DFT results

N atom transfer from adsorbed CH3N to the Si-terminated (112) surface of tetragonal MoSi2, leaving CH3* by harmonic transition-state theory on rev-vdW-DF2 (remark: this method missed its lab check on barriers) => log₁₀ of the forward rate constant kf (s⁻¹) at 200 °C -6.3, log₁₀ of the forward rate constant kf (s⁻¹) at 300 °C -2.7, log₁₀ of the forward rate constant kf (s⁻¹) at 400 °C -0.1
loss of one H atom from adsorbed CHCHCHCHCHO to the Cu(111) surface, leaving CHCHCHCCHO* and H* by harmonic transition-state theory on rev-vdW-DF2 (remark: this method missed its lab check on barriers) => log₁₀ of the forward rate constant kf (s⁻¹) at 200 °C 2.6, log₁₀ of the forward rate constant kf (s⁻¹) at 300 °C 4.4, log₁₀ of the forward rate constant kf (s⁻¹) at 400 °C 5.7, log10 of the site-normalized backward rate constant in s⁻¹ at unit coverages, 300 °C 7.8